First-principles data

When the (100) PoGa2Se4 surface [No. 87] (11.3 Å thick film) is calculated with N12-SX, the electron affinity is 4.2 eV.